Computed values

Crystal; System; Method; Remark; Log10 of the equilibrium fractional coverage by the intact molecule, ignoring reactions (250 °C)
amorphous Al2O3 with 7.2 OH/nm²; "tetrakis(dimethylamido)hafnium adsorbed on a full inhibitor layer of (dimethylamino)trimethylsilane (bound by SiMe3(NMe2) + H* → SiC3H9* + C2H7N; 2.7 per nm²), less one molecule per cell,, 1.11 nm² cell, gas at 10 Pa"; transition-state theory on ωB97M-V//r2SCAN+rVV10; "not checked against measurements; one patch of a glass that a learned potential made; the slab has a lower form; with estimated vibrations"; -4.8